Computed values

LaUZn2Sb2O2 in #99 / r2SCAN meta-GGA / La 5d PDOS per atom integrated over occupied states 1.4 / occupied La 5d band center relative to the valence band maximum -5.05 eV / La 4f PDOS per atom integrated over occupied states 0.2 / occupied La 4f band center relative to the valence band maximum -3.81 eV / U 6d PDOS per atom integrated over occupied states 1.6 / occupied U 6d band center relative to the valence band maximum -5.06 eV
Sr3Th2ZrAs6 in #12 / r²SCAN+rVV10 / Th 6d PDOS per atom integrated over occupied states 2.5 / Th 5f PDOS per atom integrated over occupied states 0.6 / occupied Th 5f band center relative to the valence band maximum -1.16 eV / Zr 4d PDOS per atom integrated over occupied states 2.6 / As 4s PDOS per atom integrated over occupied states 1.6 / occupied As 4s band center relative to the valence band maximum -9.80 eV
cubic perovskite RbMnF3 / r²SCAN+U / Rb 4p PDOS per atom integrated over occupied states 6.0 / occupied Rb 4p band center relative to the valence band maximum -9.34 eV / Mn 3d PDOS per atom integrated over occupied states 5.2 / occupied Mn 3d band center relative to the valence band maximum -1.52 eV / F 2p PDOS per atom integrated over occupied states 5.8 / occupied F 2p band center relative to the valence band maximum -3.86 eV
HfNiCuAl in F-43m / r2SCAN meta-GGA / Hf 5d PDOS per atom integrated over occupied states 3.4 / occupied Hf 5d band centre relative to EF -2.79 eV / Ni 3d PDOS per atom integrated over occupied states 8.8 / occupied Ni 3d band centre relative to EF -2.07 eV / Cu 3d PDOS per atom integrated over occupied states 9.7 / occupied Cu 3d band centre relative to EF -3.72 eV
TiPd3Pt6 in #11 / r2SCAN meta-GGA / Ti 3d PDOS per atom integrated over occupied states 2.7 / occupied Ti 3d band centre relative to EF -3.12 eV / Pd 4d PDOS per atom integrated over occupied states 9.3 / occupied Pd 4d band centre relative to EF -2.62 eV / Pt 5d PDOS per atom integrated over occupied states 8.9 / occupied Pt 5d band centre relative to EF -3.47 eV
Cu3AsSe4 in #215 / r2SCAN meta-GGA / Cu 3d PDOS per atom integrated over occupied states 9.7 / occupied Cu 3d band centre relative to EF -2.39 eV / As 4s PDOS per atom integrated over occupied states 1.7 / occupied As 4s band centre relative to EF -11.90 eV / As 4p PDOS per atom integrated over occupied states 2.8 / Se 4p PDOS per atom integrated over occupied states 4.6
U2Am3O10 in #12 / r²SCAN+U / Am 5f PDOS per atom integrated over occupied states 6.1 / occupied Am 5f band centre relative to EF -0.97 eV / O 2p PDOS per atom integrated over occupied states 4.6 / occupied O 2p band centre relative to EF -3.95 eV
Ta4Ni3Te16 in #12 / r²SCAN+rVV10 / Ni 3d PDOS per atom integrated over occupied states 8.9 / occupied Ni 3d band centre relative to EF -2.09 eV / Ta 5d PDOS per atom integrated over occupied states 4.1 / occupied Ta 5d band centre relative to EF -2.86 eV / Te 5s PDOS per atom integrated over occupied states 1.9 / occupied Te 5s band centre relative to EF -11.44 eV
Ag2CdZn3Ga2S8 in P1 / r2SCAN meta-GGA / Ag 4d PDOS per atom integrated over occupied states 9.8 / occupied Ag 4d band center relative to the valence band maximum -2.58 eV / Cd 4d PDOS per atom integrated over occupied states 10 / occupied Cd 4d band center relative to the valence band maximum -7.96 eV / Zn 3d PDOS per atom integrated over occupied states 10 / occupied Zn 3d band center relative to the valence band maximum -6.37 eV
Cs3Ce2YSe6 in #12 / r²SCAN+rVV10 / Se 4p PDOS per atom integrated over occupied states 4.9 / occupied Se 4p band center relative to the valence band maximum -2.64 eV
BaY2ZnS5 in #140 / r2SCAN meta-GGA / Ba 5p PDOS per atom integrated over occupied states 6.0 / occupied Ba 5p band center relative to the valence band maximum -12.49 eV / Y 4d PDOS per atom integrated over occupied states 1.8 / Zn 3d PDOS per atom integrated over occupied states 10 / occupied Zn 3d band center relative to the valence band maximum -6.87 eV / S 3p PDOS per atom integrated over occupied states 5.0
ScZrW4 in #216 / r2SCAN meta-GGA / Sc 3d PDOS per atom integrated over occupied states 1.7 / occupied Sc 3d band centre relative to EF -1.27 eV / Zr 4d PDOS per atom integrated over occupied states 3.0 / occupied Zr 4d band centre relative to EF -1.41 eV / W 5d PDOS per atom integrated over occupied states 5.0 / occupied W 5d band centre relative to EF -2.09 eV
CeZnAsN in #166 / r2SCAN meta-GGA / Ce 5d PDOS per atom integrated over occupied states 1.8 / occupied Ce 5d band center relative to the valence band maximum -2.99 eV / Ce 4f PDOS per atom integrated over occupied states 1.0 / occupied Ce 4f band center relative to the valence band maximum -1.57 eV / Zn 3d PDOS per atom integrated over occupied states 10 / occupied Zn 3d band center relative to the valence band maximum -7.25 eV
Ba2ZrTcO6 in #225 / r2SCAN meta-GGA / O 2p PDOS per atom integrated over occupied states 5.0 / occupied O 2p band center relative to the valence band maximum -3.59 eV
K2BaThTe4 in #10 / r²SCAN+rVV10 / K 3p PDOS per atom integrated over occupied states 6.0 / occupied K 3p band center relative to the valence band maximum -13.53 eV / Ba 5p PDOS per atom integrated over occupied states 6.0 / occupied Ba 5p band center relative to the valence band maximum -12.49 eV / Th 6d PDOS per atom integrated over occupied states 2.3 / Th 5f PDOS per atom integrated over occupied states 0.6
Sc4ZrIr5 in #123 / r2SCAN meta-GGA / Sc 3d PDOS per atom integrated over occupied states 1.9 / occupied Sc 3d band centre relative to EF -2.99 eV / Zr 4d PDOS per atom integrated over occupied states 3.0 / occupied Zr 4d band centre relative to EF -3.55 eV / Ir 5d PDOS per atom integrated over occupied states 8.1 / occupied Ir 5d band centre relative to EF -3.14 eV